Calculated properties

crystal & symmetry & functional & result \\
\hline
Sr23CuW7ReO48 & P1 & r2SCANh & ΔE$_{f}$ -2.87 eV atom⁻¹ \\
Ga$_{15}$NiO$_{40}$ScSn$_{7}$ & Pm & r2SCANh & theoretical density 5.83 g/cm3; E$_{hull}$ (compound itself excluded from the hull) 111 meV per atom \\